- MgPd5Sb (P4/mmm): r2SCAN mean Bader charge (Mg) 1.61 e, mean Bader charge (Pd) -0.45 e, mean Bader charge (Sb) 0.66 e
- Co3Ga2Mg (P4/mmm): r2SCAN mean Bader charge (Mg) 1.57 e, mean Bader charge (Co) -0.66 e, mean Bader charge (Ga) 0.21 e
- AlCuLaSi2 (I-4m2): r2SCAN mean Bader charge (La) 1.40 e, mean Bader charge (Cu) -0.27 e, mean Bader charge (Al) 1.75 e, mean Bader charge (Si) -1.44 e
- CsFeI3 (C2/c): r2SCAN+U+rVV10 mean Bader charge (Cs) 0.84 e, mean Bader charge (Fe) 1.08 e, mean Bader charge (I) -0.64 e
- Fe4IrRh3 (Pmmm): r2SCAN mean Bader charge (Fe) 0.71 e, mean Bader charge (Rh) -0.63 e, mean Bader charge (Ir) -0.97 e
- Zr8CuAl2 (P4/mmm): r2SCAN mean Bader charge (Zr) 0.52 e, mean Bader charge (Cu) -1.82 e, mean Bader charge (Al) -1.15 e
- Fe4Ni5Pt3 (P-1): r2SCAN mean Bader charge (Fe) 0.58 e, mean Bader charge (Ni) 0.04 e, mean Bader charge (Pt) -0.84 e
- dititanium carbide (Pnma): r2SCAN mean Bader charge (Ti) 1.15 e, mean Bader charge (C) -2.31 e
- In2Po3 (Imm2): r2SCAN+rVV10 mean Bader charge (In) 0.61 e, mean Bader charge (Po) -0.41 e
- F6LiMnTl2 (I4/mmm): r2SCAN+U mean Bader charge (Li) 0.93 e, mean Bader charge (Tl) 0.89 e, mean Bader charge (Mn) 2.03 e, mean Bader charge (F) -0.79 e
- C3Ge3Sc4Ti2 (C2/c): r2SCAN mean Bader charge (Sc) 1.65 e, mean Bader charge (Ti) 1.59 e, mean Bader charge (Ge) -1.14 e, mean Bader charge (C) -2.12 e
- BaSrAu2 (Amm2): r2SCAN mean Bader charge (Ba) 1.21 e, mean Bader charge (Sr) 1.35 e, mean Bader charge (Au) -1.28 e
- RuTi3Zr2 (R-3m): r2SCAN mean Bader charge (Zr) 0.62 e, mean Bader charge (Ti) 0.46 e, mean Bader charge (Ru) -2.63 e
- Fr2I2K2O (I4/mmm): r2SCAN+rVV10 mean Bader charge (Fr) 0.77 e, mean Bader charge (K) 0.80 e, mean Bader charge (O) -1.50 e, mean Bader charge (I) -0.81 e
- Ir2Si2Y3 (Cmcm): r2SCAN mean Bader charge (Y) 1.64 e, mean Bader charge (Ir) -2.26 e, mean Bader charge (Si) -0.20 e
- SrAg2Ga2 (I4/mmm): r2SCAN mean Bader charge (Sr) 1.42 e, mean Bader charge (Ag) -0.72 e, mean Bader charge (Ga) 0.01 e